DFT results

| compound | space group | case | functional | remark | result |
|---|---|---|---|---|---|
| tetragonal BeHgS2 | P-4m2 | - | vdW-DF3-opt2 | - | Debye temperature (elastic) 277.0 K |
| MgZn3Se3Te | Amm2 | +1.5% biaxial strain in the (001) plane | PBEsol+D3(BJ) | - | calculated smallest direct gap 1.104 eV |
| CuZn2BS4 | I-4 | - | DFT-PBEsol | - | hole effective mass mh* harmonically averaged over directions 0.472 m0; G_Hill 45.98 GPa; Young's modulus (Voigt–Reuss–Hill average) 119.4 GPa; elastic stiffness constant C11 140.5 GPa; elastic stiffness constant C12 76.95 GPa; elastic stiffness constant C13 79.07 GPa |
| orthorhombic V2Rh3 | Immm | pressurized to 12 GPa | DFT-r2SCAN | - | mean atomic volume 13.0 Å³/atom |
| rhombohedral ZnInAsSe | R3m | - | DFT-r2SCAN | - | mean atomic volume 25.8 Å³/atom |
| W3Te4 | P63/m | - | PET-MAD-S 1.6 (machine-learned potential) | without LO-TO splitting | highest-frequency Γ mode without LO–TO splitting 208 cm^-1 |
| orthorhombic Ga5PAs4 | Imm2 | - | DFT-PBEsol | - | longitudinal wave speed cL in a polycrystal 5.093 km/s; transverse acoustic velocity vT in polycrystalline form 2.973 km/s; Debye temperature (elastic) 349.8 K |
| triclinic Cs2LiAg3Cl4I2 | P1 | - | DFT-PBEsol | - | transverse acoustic velocity vT in polycrystalline form 0.914 km/s; Debye temperature (elastic) 96.56 K |